Computed values

When a random alloy of Ca0.25La0.75Ni2Ge2 [I4/mmm] is calculated with r²SCAN, the volume is 17.1 Å³ per atom.
When Mn incorporated on the Hf sublattice (MnHf) in Hf3N2O3 [Cm, no. 8] (2a position with (x, y, z) = (0.73, 0, 0.88)) is calculated with HSE, the transition level above valence band (+2/+1) is 0.08 eV, the transition level below conduction band (+2/+1) is 4.47 eV, the transition level above valence band (+1/0) is 0.90 eV, the transition level below conduction band (+1/0) is 3.64 eV, the transition level above valence band (0/-1) is 1.29 eV and the transition level below conduction band (0/-1) is 3.26 eV.
We ran r²SCAN+rVV10 with HSE06 band edges on As incorporated on the Se sublattice (AsSe) in PdSe2 [P2_1/c, no. 14] (optimal growth conditions for forming the defect) (remark: further charges may be stable) and found that its formation energy with Fermi level at valence band top (charge -1) is 1.25 eV.
When F incorporated on the O sublattice (FO) in aragonite-type CO3Sr (4c lattice site at (0.1, 0.25, 0.59) in reduced coordinates) is calculated with r²SCAN with HSE06 band edges (remark: further charges may be stable), the zero phonon line (hole capture at charge 0) is 3.37 eV, the relaxation energy (hole capture at charge 0) is 2.91 eV, the mean phonon energy (hole capture at charge 0) is 60 meV, the lower bound on the Huang Rhys factor (hole capture at charge 0) is 48.4 and the classical barrier to nonradiative capture (hole capture at charge 0) is 0.02 eV.
When a Mg-on-Ta antisite defect (MgTa) in Mg2N3Ta [C2/m, no. 12] (optimal growth conditions for forming the defect) is calculated with r²SCAN with HSE06 band edges (remark: further charges may be stable), the formation energy with Fermi level at valence band top (charge 0) is 4.49 eV, the formation energy with Fermi level at valence band top (charge -1) is 4.50 eV, the formation energy with Fermi level at valence band top (charge -2) is 4.51 eV and the formation energy with Fermi level at valence band top (charge -3) is 4.54 eV.
We ran HSE on holmium on the copper site in Cu2ZnGeSe2S2 [Pmn2_1] (remark: further charges may be stable; 4f levels left out) and found that its transition level above valence band (+2/0) is 1.10 eV and its transition level below conduction band (+2/0) is 0.35 eV.
When Ti incorporated on the Sc sublattice (TiSc) in ReO3-type F3Sc is calculated with r²SCAN with HSE06 band edges, the transition level above valence band (+1/0) is 5.61 eV, the transition level below conduction band (+1/0) is 3.19 eV, the transition level above valence band (0/-1) is 7.68 eV and the transition level below conduction band (0/-1) is 1.12 eV.
We ran r²SCAN with HSE06 band edges on a Zr vacancy (VZr) in orthorhombic-I O2Zr [Pbca, no. 61] (remark: further charges may be stable) and found that its unpaired electrons (charge +2) is 2, its unpaired electrons (charge +1) is 1, its unpaired electrons (charge 0) is 0.00, its unpaired electrons (charge -1) is 1 and its unpaired electrons (charge -4) is 0.00.
We ran HSE on interstitial O in alpha-Ga2O3 [R-3c] and found that its zero phonon line (electron capture at charge +1) is 3.29 eV, its relaxation energy (electron capture at charge +1) is 1.55 eV, its mean phonon energy (electron capture at charge +1) is 91 meV, its lower bound on the Huang Rhys factor (electron capture at charge +1) is 17.0, its classical barrier to nonradiative capture (electron capture at charge +1) is 0.48 eV and its emission peak if radiative (electron capture at charge +1) is 1.74 eV.
When Ti2OF5 [I4/mmm] is calculated with r²SCAN, the site moments (Ti) is 0.36 μB and the site moments (O) is -0.06 μB.
We ran r²SCAN on the (101) surface of Sr2GdO4 [Pbam] (ending in O over O and Sr) and found that its surface energy is 0.90 J/m².
When the (20-1) surface of Tl2Hg3S4 [C2/c] (ending in S over Hg and Tl) is calculated with r²SCAN+rVV10, the surface energy is 0.43 J/m².